C₂RuSc in P4/nmm, on the lattice of ScFeC2 / r2SCAN / elastic constant C33 553.6 GPa / elastic constant C44 77.67 GPa / Poisson's ratio (Hill average) 0.352 / longitudinal speed of sound in a polycrystal 8.425 km/s / transverse speed of sound in a polycrystal 4.025 km/s / elastic Debye temperature 618.8 K
Ca4Rh2Au2CN in I4/mmm, on the lattice of Sr4Rh2Au2CN / r2SCAN / elastic constant C33 256.8 GPa / elastic constant C44 14.03 GPa / Poisson's ratio (Hill average) 0.246 / longitudinal speed of sound in a polycrystal 3.723 km/s / transverse speed of sound in a polycrystal 2.159 km/s / elastic Debye temperature 253.2 K
Cl₆Na₂Pd in R3̄ / rev-vdW-DF2 / elastic constant C33 20.09 GPa / elastic constant C44 9.08 GPa / Poisson's ratio (Hill average) 0.279
Mg₃Rh₄Ti in P4/mmm / PBEsol / elastic constant C33 218.1 GPa / elastic constant C44 81.39 GPa / Poisson's ratio (Hill average) 0.286 / longitudinal speed of sound in a polycrystal 5.715 km/s / transverse speed of sound in a polycrystal 3.129 km/s / elastic Debye temperature 426.6 K
Sc2FeAl4Ga2 in I4/mmm / HSEsol / elastic constant C33 200.4 GPa / elastic constant C44 40.32 GPa / Poisson's ratio (Hill average) 0.260 / longitudinal speed of sound in a polycrystal 6.386 km/s / transverse speed of sound in a polycrystal 3.638 km/s / elastic Debye temperature 470.3 K
Mo2Co in I4/mcm / r2SCAN / elastic constant C33 459.0 GPa / elastic constant C44 135.3 GPa / Poisson's ratio (Hill average) 0.313 / longitudinal speed of sound in a polycrystal 6.614 km/s / transverse speed of sound in a polycrystal 3.452 km/s / elastic Debye temperature 479.0 K
InNi₃Sc₄ in R3̄m / PBEsol / elastic constant C33 173.3 GPa / elastic constant C44 37.78 GPa / Poisson's ratio (Hill average) 0.338 / longitudinal speed of sound in a polycrystal 5.189 km/s / transverse speed of sound in a polycrystal 2.567 km/s / elastic Debye temperature 334.8 K
Ge₂In₄La₂Rh in I4/mmm / r2SCAN / elastic constant C33 148.6 GPa / elastic constant C44 38.37 GPa / Poisson's ratio (Hill average) 0.260 / longitudinal speed of sound in a polycrystal 4.174 km/s / transverse speed of sound in a polycrystal 2.378 km/s / elastic Debye temperature 271.5 K
Ta3TiC2Pb2 in P3m1 / HSE06 / elastic constant C33 256.7 GPa / elastic constant C44 83.46 GPa / Poisson's ratio (Hill average) 0.269 / longitudinal speed of sound in a polycrystal 4.528 km/s / transverse speed of sound in a polycrystal 2.544 km/s / elastic Debye temperature 334.4 K
Ga₄SbSe₃ in I4/mmm / r2SCAN / elastic constant C33 118.5 GPa / elastic constant C44 29.52 GPa / Poisson's ratio (Hill average) 0.297 / longitudinal speed of sound in a polycrystal 4.185 km/s / transverse speed of sound in a polycrystal 2.250 km/s / elastic Debye temperature 269.9 K
Ag₃InSn₂ in P6/mmm / r2SCAN / elastic constant C33 85.17 GPa / elastic constant C44 9.73 GPa / Poisson's ratio (Hill average) 0.388 / longitudinal speed of sound in a polycrystal 3.273 km/s / transverse speed of sound in a polycrystal 1.401 km/s / elastic Debye temperature 164.0 K
BaBiCdF in P4/nmm / vdW-DF-C09 / elastic constant C33 44.04 GPa / elastic constant C44 12.77 GPa / Poisson's ratio (Hill average) 0.332 / longitudinal speed of sound in a polycrystal 2.912 km/s / transverse speed of sound in a polycrystal 1.461 km/s / elastic Debye temperature 165.4 K
ordered AlP₀.₅Sb₀.₅ in P3m1, on the lattice of Ga2PSb / r2SCAN / elastic constant C33 154.5 GPa / elastic constant C44 30.87 GPa / Poisson's ratio (Hill average) 0.272 / longitudinal speed of sound in a polycrystal 5.941 km/s / transverse speed of sound in a polycrystal 3.326 km/s / elastic Debye temperature 379.9 K
Al₂Rh₂Si in P3̄m1, on the lattice of Co2Al2Si / r2SCAN / elastic constant C33 534.6 GPa / elastic constant C44 128.4 GPa / Poisson's ratio (Hill average) 0.352 / longitudinal speed of sound in a polycrystal 8.063 km/s / transverse speed of sound in a polycrystal 3.853 km/s / elastic Debye temperature 553.4 K
ilmenite-type CaO₃Sn / AM05 / elastic constant C33 160.9 GPa / elastic constant C44 53.95 GPa / Poisson's ratio (Hill average) 0.303 / longitudinal speed of sound in a polycrystal 6.258 km/s / transverse speed of sound in a polycrystal 3.326 km/s / elastic Debye temperature 462.7 K; vs experiment: CaO3Sn (orthorhombic, Pnma): longitudinal speed of sound = 6.97 km/s (polycrystal), transverse speed of sound = 4.02 km/s (polycrystal)
Mn₅Pt in P6̄2m / PBEsol / elastic constant C33 589.9 GPa / elastic constant C44 161.7 GPa / Poisson's ratio (Hill average) 0.289 / longitudinal speed of sound in a polycrystal 6.630 km/s / transverse speed of sound in a polycrystal 3.610 km/s / elastic Debye temperature 537.7 K